Crystal	Case	Theory	Remark	Ga 1s XPS binding energy shift (initial-state approximation) referenced to the mean of all Ga sites in the defect-free film [eV]	Initial-state Ga 1s core-level binding energy shift relative to the same atom in the defect-free structure [eV]
a-InGaZnO4 (cooling rate 270 K/ps)	Ga atom (bonded to 4 O; to 5 O without the defect; 2.81 Å from the defect) at interstitial H (charge -1; as a hydroxyl; nearest metals Ga at 2.5 Å, Ga at 2.6 Å, Zn at 2.6 Å, In at 2.7 Å and Ga at 2.8 Å)	r2SCAN	not checked against measurements; a learned potential made the glass; it may ionize in a larger cell; metals trap two of the electrons, and in HSE06 such forms are almost never as stable as charge +1; includes a lasting rearrangement of the glass; without the cell's charged background, about 0.2 eV higher per unit of positive charge; with the core hole its sign may differ	-0.03	0.14